Simulation summary

## Ba2Mg6Si2Ge in Cm
PET-OMat-S (machine-learned potential) results
formation energy: -0.3 eV atom⁻¹

## AgBGe4N4 in P-43m
BLYP results
formation energy: 1.2 eV atom⁻¹

## ordered Zr2Zn0.5Cd0.5C in P-6m2
PET-MAD-S 1.6 (machine-learned potential) results
formation energy: -0.7 eV atom⁻¹

## CoYSm in Immm
PBEsol results
remark: doubtful
formation energy: 0.0 eV atom⁻¹

## ordered Si2.5Sn1.5C in Cm
BEEF-vdW results
remark: doubtful: it includes the strain energy of another functional's geometry
formation energy: 0.4 eV atom⁻¹

## Y2Ba2O5 in C2/m
r2SCAN results
formation energy: -3.4 eV atom⁻¹

## SnIn5Ru6 in Cmmm
PBEsol results
formation energy: 0.0 eV atom⁻¹

## PbCd4Te5 in R3m
PBEsol results
formation energy: -0.3 eV atom⁻¹

## ZnCaOS in Cmc2_1
r2SCAN results
formation energy: -2.1 eV atom⁻¹

## BiCu2Ca2Sb in P-4m2
r2SCAN results
formation energy: -0.6 eV atom⁻¹

## CsPCl6 in F-43m
LDA results
formation energy: -1.4 eV atom⁻¹

## MgCuAgSiS4 in I-4
PET-OMAD-S+D3(BJ) (machine-learned potential) results
formation energy: -0.8 eV atom⁻¹

## Ba2P2O7 in C2/m
PBEsol results
formation energy: -2.8 eV atom⁻¹

## Ni2S3 in R-3
LDA results
remark: doubtful: it includes the strain energy of another functional's geometry
formation energy: -0.5 eV atom⁻¹

## Sn7S6Te in R-3m
PET-MAD-S 1.6 (machine-learned potential) results
formation energy: -0.4 eV atom⁻¹

## CuCoNi4Ru2 in C222
MACE-MPA-0 (machine-learned potential) results
formation energy: 0.1 eV atom⁻¹

## SnW5 in Cmmm
PBEsol results
formation energy: 0.3 eV atom⁻¹

## SnHfTe4 in C2/m
TM results
remark: doubtful: it includes the strain energy of another functional's geometry
formation energy: -0.5 eV atom⁻¹

## NiCo4Pd3 in Pm
r2SCAN results
remark: doubtful: it includes the strain energy of another functional's geometry
formation energy: 0.0 eV atom⁻¹

## GaCdNi4Ti2 in P4/mmm
HSE06 results
formation energy: -0.2 eV atom⁻¹

## Mo4Se3 in R-3m
r2SCAN results
formation energy: 0.1 eV atom⁻¹

## Co9FeIn2N3 in P-3m1
PBEsol results
formation energy: -0.1 eV atom⁻¹

## NbRh in Pmma
AM05 results
remark: doubtful: it includes the strain energy of another functional's geometry
formation energy: -0.4 eV atom⁻¹

## AuLuBaS2Te in Cmcm
r2SCAN results
formation energy: -1.6 eV atom⁻¹